First-principles data

At the HSE06 level, wurtzite-type Al0.75Sc0.25N with indium substituted on 4.17% of the cation sites (stress-free, one quasi-random Al34Sc12In2N48 cell, single domain) (remark: the same calculation in r2SCAN+rVV10 missed its lab check) shows a d33 of 13.6 pm/V, a d31 of -5.2 pm/V, a d15 of -2.7 pm/V and an effective piezoelectric coefficient d33,f of a clamped film along c of 8.44 pm/V.
According to r²SCAN, H_i near the SiO2/Si0.5Ge0.5(001) interface, Si0.5Ge0.5 strained to Si (2.1 Å into the Si0.5Ge0.5 from interface 1, bonded to 2 Si at charge +1, bonded to 1 Si at charge -1, Fermi level at the VBM of Si0.5Ge0.5, against H2 molecules) (remark: one site in one model; not checked against measurements) has a defect formation energy in charge state +1 of 1.13 eV.